Computed values

According to HSE06, ZrHSI (R3m) has a calculated least direct gap of 2.85 eV, a calculated band gap with spin-orbit coupling of 2.48 eV and a calculated least direct gap with spin-orbit coupling of 2.75 eV.